We ran HSE06+D3(BJ) on LaThSe4Cl4 in C2 (remark: doubtful: the cell and its end members may not have kept one structure) and found that its enthalpy of mixing ΔH_mix from the C2/m end members ThSe₂Cl₂ and LaSe₂Cl₂ is -9.545 meV/atom.